DFT results

## monoclinic HfO$_2$, Cu–S complex (Cu$_{i}$–S$_{O}$), charge 0, spin 1/2, on the O site with 3 Hf at a mean 2.08 Å, about C1 symmetry, nucleus: Cu with 2 O at 1.98 to 2.31 Å, 1 S at 2.20 Å and 4 Hf at 2.65 to 2.84 Å, part of the defect and with the most spin
PBEsol on HSE06 geometries results
remark: this charge is never the stable one
net spin on the atom (in its Voronoi cell): 0.260 electrons